Simulation summary

Task: estimate the r2SCAN result for the (11-20) surface of Ca3InO (P63/mmc) (6.8 Å film).
Answer: mean distance to the nearest neighbour 2.534 Å, distance between the film's outermost nuclei 6.756 Å and shortest distance between two atoms 2.321 Å

Q: What does r2SCAN give for the neutral point defect Vac_{Si} in CGe6Si (R3m, no. 160) (32-atom cell)?
A: The largest shift of a host atom is 0.277 Å.

Q: What does PET-MAD-S 1.6 (machine-learned potential) give for Bi3SbTi4 (R3, no. 146)?
A: The bulk modulus is 89 GPa.

Q: What does LDA give for the neutral point defect Vac_{Se} (site 2 of 3) in Cd5SSe3Te (Cm, no. 8) (30-atom cell)?
A: The calculated widest gap near the Fermi level is 0.215 eV and the calculated gap between filled and empty levels is 0.215 eV.

Task: estimate the HSE06 result for a neutral Na vacancy (14-fold site) in Na5Co2S4Br (I4mm) (36-atom cell).
Answer: calculated gap between filled and empty levels 1.637 eV, net spin moment of the cell 1 μB and largest spin moment on one atom 2.682 μB

Q: What does r2SCAN give for the point defect Cd_{Ca} (12-fold site) in B2Ca3Pd9Sn (P-3m1, no. 164) (1 in 6)?
A: The density of states within about 0.4 eV of the Fermi level is 0.325 states/eV per atom.

Task: estimate the HSE06 result for a sheet of In3Ga3SSe5.
Answer: electron affinity 3.90 eV

Task: estimate the r2SCAN result for the (11-20) surface plane of FeIO6Sr (P312, no. 149) (7.8 Å film) (remark: not the ground state; doubtful: two programs disagree under PBEsol).
Answer: largest spin moment on one atom 2.883 μB